First-principles data

Within PET-OMat-S (machine-learned potential), the (110) surface of VCo2Al (Fm-3m) (8.0 Å film) is found to have a surface formation energy of 2.2 J m-2.